At the LDA (VWN) level, Mo5 Nb1 (space group P-3m1) shows a computed energy gap of 0.0 eV. At the MN12-SX level, Br3 F1 H2 Y2 (space group P3m1) (on the lattice of Sc2H2FBr3) shows a computed energy gap of 4.4 eV. At the PBEsol0 level, Ag2 Ba1 Se2 Si1 Te2 (space group Fmm2) (+3% uniaxial strain along [001]) shows a computed energy gap of 2.0 eV. According to DFT-HSE06, Ge1 I4 Mn1 (space group C2/m) has a computed energy gap of 2.9 eV. At the HISS level, HgSnSeTe (space group Amm2) (on the lattice of PbSnSeTe) shows a computed energy gap of 0.0 eV. According to TM, A15 V3Si (space group Pm-3n) (+0.75% shear strain between [110] and [001]) (remark: doubtful: the cell isn't fully relaxed) has a computed energy gap of 0.0 eV. Experimentally, unstrained V3Si (Pm-3n) has a band gap of 0 eV (a metal, no gap). At the DFT (LDA) level, Cd1 Cl4 Ti2 (space group C2/m) shows a computed energy gap of 0.0 eV. At the DFT-r2SCAN level, C2 Ge2 Si3 Zr1 (space group Cm) (at 1.5 GPa) shows a computed energy gap of 0.0 eV. At the DFT-PBEsol level, rubidium cobalt fluoride (RbCoF3) (space group P4/mmm) (remark: doubtful: it relaxed to a cell whose proportions differ from the given one's by over 8%) shows a computed energy gap of 0.0 eV. At the DFT-r2SCAN level, Hf2 Ni4 Si4 Zr1 (space group Immm) (+2% uniaxial strain along [001]) shows a computed energy gap of 0.0 eV. At the DFT-HSE06 level, In5 Mg1 O8 (space group F-43m) shows a computed energy gap of 0.0 eV. At the r²SCAN+D3(BJ) level, C7H7NO2S4 (space group P2_1/c) (at 1 GPa) shows a computed energy gap of 1.4 eV. At the AM05 level, B13 O2 (space group R-3m) shows a computed energy gap of 0.0 eV. At the DFT-PBEsol level, Mo1 Ta6 W5 (space group Immm) shows a computed energy gap of 0.0 eV. At the DFT-HSE06 level, ordered Sr2AlGeAs0.5P0.5 (space group Pm) shows a computed energy gap of 0.7 eV. At the AM05 level, Ni5 V1 (space group F-43m) (on the lattice of TaNi5) shows a computed energy gap of 0.0 eV.